Simulation summary

Formula & Symmetry & Case & Theory & Λ_median of heat-carrying phonons [nm] & Median group velocity vg of the heat carriers [km/s] & Thermal-conductivity-weighted median phonon lifetime [ps] \\
\hline
InSeTeY & R3m & at 300 K & r²SCAN+rVV10 & 13 & 1.5 & 8.7 \\